[ωB97X-D3(BJ)] gaseous SiH3(Me-amd), name: (N,N'-dimethylacetamidinato)silane: smallest H-Si-N angle = 83 degrees, largest H-Si-N angle = 160 degrees, N-Si-N angle = 58 degrees
[LC-ωPBE-D3(BJ)/SMD//B3LYP-D4] the aqueous cleavage of the Si-Si bond of SiHF2-SiH3 (a cluster model of silicon) by F⁻, 3 further explicit waters, etchant at 1 mol/L, associative path (remark: this method missed its lab check; in ωB97M-V/SMD it lies below a neighboring minimum, so is no barrier from that side): Gibbs energy of the fourth transition state relative to the separated reactants (2 H transfers, 25 °C) = 45.1 kJ/mol
[a mean-field microkinetic model on optB88-vdW//rev-vdW-DF2 (worse than guessing on published processes)] thermal ALD of Ir on Ir(111) from IrCl(CO)3, then (CH3)3CNH2, doses: 10 Pa for 2 s then 100 Pa for 10 s, with 5 s purges (remark: this model missed its lab check; the model has no sink for the precursor's carbon, so any that stays limits growth; unlimited, CVD-like growth from an endless supply of gas; growth may be false, as it's under a layer whose volatility is assumed): net Ir growth per cycle (200 °C) = 0.23 atoms/nm²
[HSE] all-amorphous HfO2-on-InGaZn4O7 stack, O atom (bonded to 3 Hf at 2.08 to 2.22 Å; 3.9 Å from the defect's centre; 1.7 Å into the amorphous HfO2 from the interface) at an O vacancy with 2 N in place of 2 O beside it (charge 0; 1.1 Å into the amorphous InGaZn4O7 from the interface) in a stack (remark: one small model of the interface; includes a wider rearrangement of the stack): intrinsic-atomic-orbital (IAO) charge of O (ground state) = -0.82 e
[ωB97M-V/SMD//B3LYP-D4 with no outer waters] the aqueous conversion of [Hf(C2H5O7P2)(OH)(H2O)3] (pentagonal bipyramidal, singlet, ligand bound by 3 phosphoryl O, protonated at alcohol O and phosphoryl O) to [Hf(C2H6O7P2)(OH)2(H2O)] (octahedral, singlet, ligand bound by 1 alcohol OH and 2 phosphoryl O, protonated at coordinated alcohol O and phosphoryl O ×2), balanced by liquid water; ligand, in any protonation state: 1-hydroxyethane-1,1-diphosphonate (remark: not checked against measurements): standard Gibbs energy change at 25 °C = 3.4 kJ/mol
[RPBE//r2SCAN+rVV10] AlN(10-10), with one NH2 on each top Al and one H on each top N, after replacing 4.3 NH2 per nm² by Cl, reaction NH2(surface) + HCl(g) → Cl(surface) + NH3(g), 0.93 nm² surface cell (remark: not checked against measurements): mean reaction energy (from zero up to this coverage) = -0.95 eV, mean reaction energy (from 2.2 per nm² up to this coverage) = -0.92 eV
[LAK on r2SCAN geometries] amorphous InGaZnO4 (cooled at 3 K/ps), O atom (bonded to 1 In, 2 Ga and 1 Zn; 2.76 Å from the defect) at an O vacancy holding two H (charge 0; as two H on metals; the missing O was bonded to 3 In and 1 Zn; nearest metals Zn at 1.9 Å, In at 2.2 Å, In at 2.2 Å, In at 2.3 Å and Ga at 3.1 Å) (remark: such values missed their lab check; a learned potential made the glass): quadrupole coupling C_Q of ¹⁷O = -2.09 MHz
[B2GP-PLYP-D3(BJ)//ωB97X-D3(BJ)] gas-phase dissociative electron attachment e⁻ + C6H5Br → C6H4Br⁻ (SMILES Brc1[c]cccc1) + H, parent molecule: bromobenzene (remark: not checked against measurements): thermochemical threshold energy at 0 K = 3.05 eV
[r2SCAN+rVV10] freestanding (-101)-oriented monoclinic ZrO2 (P21/c) thin film with a thickness of 8 cation layers, lateral cell dimensions optimized, as-cut areas used, no adsorbates (remark: the same calculation in HSE06 missed its lab check; the k-mesh can miss a band edge): ionisation energy (from the bulk band edge, mean of both faces) = 6.83 eV
[harmonic transition-state theory on RPBE//rev-vdW-DF2] loss of one H atom from adsorbed CH3CNCH3 to the Cu(111) surface, leaving CH3NCCH2* and H*: log10 of the forward rate constant in s⁻¹ (200 °C) = -5.0, log10 of the forward rate constant in s⁻¹ (300 °C) = -2.0, log10 of the forward rate constant in s⁻¹ (400 °C) = 0.1, log10 of the backward rate constant in s⁻¹ (300 °C, per site at unit coverages) = 7.2
[r2SCAN+rVV10//rev-vdW-DF2] splitting of chemisorbed CCCC into adsorbed CCC and adsorbed C on C54-TiSi2(111) terminated by Si (remark: the same calculation in rev-vdW-DF2 missed its lab check; the surface itself rearranges): activation barrier from the adsorbed reactant = 1.12 eV
[r2SCAN+rVV10] MgO (rock salt), epitaxial (111) film, -2% in-plane biaxial strain, R-3m symmetry, axes a_pc ≤ b_pc ≤ c_pc (remark: this method missed its lab check; r2SCAN+rVV10 missed a lab check of how strain shifts anatase's soft mode): soft-mode frequency along a = 443 cm-1, soft-mode frequency along b = 443 cm-1, soft-mode frequency along c = 443 cm-1, soft-mode share of the ionic permittivity along a = 0.67, soft-mode share of the ionic permittivity along b = 0.67, soft-mode share of the ionic permittivity along c = 0.67
[r2SCAN+rVV10] Si0.5Ge0.5(100)-(2×1), with one H on each dimer atom, after adsorbing 13.1 O per nm², removal of one surface atom as GeO(g), 1.23 nm² cell (remark: not checked against measurements; a rebuilt layer, which a real surface needn't reach; an upper bound; one random arrangement of the alloy): removal energy (at the easiest site found, with any ligands taken from the surface) = 4.27 eV
[r2SCAN+rVV10] polar orthorhombic (Pca21) Hf0.5Zr0.5O2 with Y on 12.5% of the cation sites and compensating vacancies on 3.12% of the O sites, stress-free, one quasi-random Hf14Zr14Y4O62 cell, uniform polarization reversal with oxygen crossing the cation planes, through Pbcm: mean travel of the anions relative to the cations = 0.778 Å, effective charge of an anion over its travel = -2.00 e
[r2SCAN+rVV10] clean Mo(110), reaction [C8H17S]* + MoCl5 → Cl* + [C8H17S]MoCl4* at a full inhibitor layer of 1-octanethiol (bound by OctSH → C8H17S* + ½ H2; 5.9 per nm²), less one molecule per cell,, 1.54 nm² supercell (remark: not checked against measurements; the reference layer relaxed to a lower form; the top may be a constrained point on the way into the layer): transition-state energy (relative to the separated reactants) = -0.55 eV
[ωB97M-V//ωB97X-D3(BJ)] gas-phase dissociation GeCl3(OPh)⁺ → GeCl3⁺ + OPh (remark: not checked against measurements): dissociation energy at 0 K = 2.98 eV
[r2SCAN+rVV10] freestanding (010)-oriented monoclinic HfO2 (P21/c) thin film with a thickness of 6 cation layers, added O coverage of 1 per 26 Å² on each face, bound as peroxide (remark: the same calculation in HSE06 missed its lab check; the k-mesh can miss a band edge): ionisation energy (from the bulk band edge, mean of both faces) = 8.16 eV
[r²SCAN] Si in Fd-3m, no. 227, ordered alloy with Pb substituting for 1 of 16 Si atoms, neutral Si15Pb supercell, space group F-43m, uniaxial tension along [111], all other stress components relaxed: volume change (at 15% tensile strain) = 11.1 %, volume change (at 16.5% tensile strain) = 12.1 %, volume change (at 17.5% tensile strain) = 12.8 %, volume change (at 18.8% tensile strain) = 13.6 %, volume change (at 20% tensile strain) = 14.5 %
[r2SCAN + T-matrix and Boltzmann transport] GaP, Al dopant on a Ga site, defect charge q = 0, n_def = 1 × 10^20 cm^-3, T = 300 K, RTA solution (remark: this method missed its lab check): phonon frequency (below which 50% of the heat is carried) = 1.9 THz, phonon mean free path (below which 50% of the heat is carried) = 720 nm
[DLPNO-CCSD(T)/CBS//B3LYP-D4 plus ωB97M-V/SMD solvation with no outer waters] formation of [In(C3H5O3)(H2O)4]²⁺ and 2 H2O from [In(H2O)6]³⁺ and C3H5O3⁻ in aqueous solution, ligand, in any protonation state: L-lactate (remark: the same calculation in ωB97M-V/SMD missed its lab check; the method's mean absolute error on like measurements is 9.5 log units): log10 of the binding constant at 25 °C = 11.5
[r2SCAN + SOC] SnTi2C MAX phase, relaxed using the r2SCAN functional: ballistic conductance per area (across the (0001) plane) = 0.306 ×10¹⁵ S/m², ballistic conductance per area (across the (10-10) plane) = 0.638 ×10¹⁵ S/m², ballistic conductance per area (across the (11-20) plane) = 0.639 ×10¹⁵ S/m², ballistic conductance per area (across the (10-11) plane) = 0.640 ×10¹⁵ S/m²
[r2SCAN+rVV10] freestanding (100)-oriented film of GeO2 in the α-PbO2 structure (Pbcn, 8 cation layers thick), Miller indices referred to a 4.3 × 5.3 × 4.8 Å cell, clean surface (remark: not checked against measurements): effective coordination number in cation layer 1 (counted from the surface, mean of both faces) = 4.8, effective coordination number in cation layer 2 (counted from the surface, mean of both faces) = 5.9, effective coordination number in cation layer 3 (counted from the surface, mean of both faces) = 6.0, effective coordination number in cation layer 4 (counted from the surface, mean of both faces) = 6.0
[r2SCAN+rVV10] lone Ni atom on a substrate-free pristine 1T-TiS2 single layer (remark: not checked against measurements): barrier to pass through the sheet from where it lands = 2.14 eV
[r2SCAN+rVV10] hydrogenated amorphous silicon carbonitride (a-SiCN:H, 39 at.% H, Si36N22C28H54 cell), reaction Si-N + HCl → Si-Cl + H-N of one molecule with one Si-N bond, at one 1.79 Å bond picked for a low product and as typical, with the attacked Si bonded to 4 N, and the leaving N to 3 Si at angles of 112° and 127° to the bond (remark: not checked against measurements; the glass is a bond-switching model): energy of the molecule beside the bond before it reacts (relative to the free gas and the empty glass) = -0.37 eV